First-principles data

| Formula | Space group | Method | Static εr |
|---|---|---|---|
| CuGaC4P4 | P-43m | DFT (PBEsol) | 4 |